First-principles data

[r2SCAN ΔSCF on r2SCAN+rVV10 geometries] beta-Si3N4 (0001) (clean surface), C atom (in CO; bonded to O, and to N and Si of the surface) of reacted Mo(CO)6 (split into C5MoO5 (on N and Si) and CO (on N and Si)), θ = 0.67 nm⁻² (remark: not checked against measurements; the surface is metastable, as it has a lower form; other products may be lower): initial-state part of the C 1s shift (relative to C bonded to O and Mo in gaseous hexacarbonylmolybdenum) = 0.40 eV
[r2SCAN ΔSCF on r2SCAN+rVV10 geometries] clean α-Al2O3(0001), C atom (bonded to 3 H and C; one of 4 alike) of intact adsorbed SiH2(NEt2)2, θ = 0.73 nm⁻² (remark: not checked against measurements; partly dissociated, with a bond stretched by over 18%): initial-state part of the C 1s shift (relative to C bonded to 3 H and C in gaseous SiH2(NEt2)2) = 0.27 eV